At the PBEsol level, rhenium incorporated on the vanadium sublattice (Re_V) in B-divanadium pentoxide (C2/c) (1 in 8) (remark: doubtful) shows a substitution energy of 2.35 eV.
At the r2SCAN level, the (11-20) surface of In3GaPAs3 (P3m1) (8.4 Å film) shows a calculated min. direct gap of 1.592 eV.
At the HSE06 level, the (110) surface of Pb4SSe2Te (P4/mmm) (12.3 Å film) shows an E_vac − E_CBM of 3.30 eV.
At the LDA level, molybdenum incorporated on the aluminum sublattice (Mo_Al) in PdAl2 (Fm-3m) (1 in 32) (remark: doubtful: it includes the strain energy of another functional's geometry) shows a substitution energy of 2.80 eV.
According to HSE06, Zr6C3N (C2) has a calculated energy band gap of 0.00 eV.
At the HSE12 level, the (100) surface of Nb6WPd (I4/mmm) (11.4 Å film) (remark: doubtful: it includes the strain energy of another functional's geometry) shows a specific surface energy of 2.57 J/m².
At the HSE06 level, BaPt3 (C2/m) shows a DOS within ~0.4 eV of EF of 0.425 states/eV per atom.
At the LDA level, Sb4Se4TeS (C2/m) (remark: doubtful: it includes the strain energy of another functional's geometry) shows an enthalpy of formation of -0.21 eV/atom.